chalcopyrite ZnGeP2 [I-42d], -1.5% biaxial strain in the (001) plane, other dimensions held; DFT-PBEsol (remark: doubtful); εs 13.5; vs lab value: unstrained ZnGeP2 (chalcopyrite, I-42d): static permittivity 11.48
orthorhombic Na3Ba2CaP2Sb [#38]; r²SCAN+D4; εs 21.2
Ga2Se3 [I41md], -1.2% biaxial strain in the (001) plane; DFT-PBEsol; εs 9.0
YInSc2Ga2N6 [Cm], on the lattice of YInSc2Al2N6; DFT-r2SCAN; εs 50.0
trigonal Al2BP2As [#156]; DFT (LDA) (remark: doubtful); εs 11.1
monoclinic Na3BiSb2Te6 [#12]; DFT-PBEsol (remark: doubtful: it relaxed to a cell whose proportions differ from the given one's by over 8%); εs 45.7
Cs2GeClBr5 [I4mm]; DFT-PBEsol (remark: doubtful); εs 6.8
Zn2PN3 [Cmc21], +2% biaxial strain in the (010) plane, other dimensions held; DFT-PBEsol; εs 11.8
tetragonal BeCdSnSiP4 [#82]; DFT-PBEsol; εs 13.5
Lu6WO12 [R-3]; DFT-PBEsol; εs 24.3
tetragonal K2MgGeO4 [#82]; DFT-r2SCAN; εs 8.2
monoclinic Cs2SiS3 [#12]; DFT-r2SCAN; εs 7.2
hexagonal KGaO2 [#194]; r²SCAN+D3(BJ)-ATM; εs 10.8
tetragonal Cs5CuO2Te [#123], at a pressure of 1 GPa; r²SCAN+D3(BJ)-ATM (remark: doubtful); εs 9.3
tetragonal Sr2GeO4 [#139]; DFT-r2SCAN; εs 15.6
tetragonal Ga2AlBN4 [#111]; DFT-PBEsol; εs 10.4
trigonal ordered Rb0.5K0.5Se0.5S0.5 [#156]; DFT-PBEsol; εs 6.2
triclinic ScBi2SbS6 [#1], under uniaxial strain of +2.4% in the [001] direction, other dimensions fixed; DFT-PBEsol; εs 34.5
triclinic ZnIn3AsS4 [#1]; DFT-PBEsol (remark: doubtful); εs 11.0
tetragonal Li3SbSe4 [#121]; DFT-PBEsol; εs 8.3
K5AuI2Br2 [Cm]; DFT-r2SCAN; εs 5.3
rhombohedral BiAlF6 [#148]; DFT-PBEsol; εs 8.5
trigonal Na2BaS2 [#164]; DFT-PBEsol; εs 9.9
monoclinic AgAuGa2Se4 [#10]; DFT-PBEsol; εs 6.9
Mg2AsN3 [Cmc21]; DFT-r2SCAN; εs 8.6
α-Li2O, +4.5% shear, axes [001] and [110]; r²SCAN+D3(BJ); εs 6.7; vs lab value: unstrained Li2O (Fm-3m): static permittivity 6 (at 7-15 GHz, before irradiation, microwave cavity perturbation)
Ba2AlTaO6 [Fm-3m]; r²SCAN+D3(BJ)-ATM; εs 23.3
monoclinic KNa2TlBr2Cl2 [#10]; DFT-PBEsol; εs 10.5
tetragonal CuInGeS4 [#82], +2% (100) biaxial strain; DFT-r2SCAN; εs 9.6
rhombohedral BaMg2P2O8 [#148]; r²SCAN+D4; εs 8.5
ZnInGaS4 [I-4], on the lattice of ZnInGaSe4; r²SCAN+D4; εs 9.5
tetragonal LaYO2H2 [#115], (2+2) SL; r²SCAN+D3(BJ); εs 16.1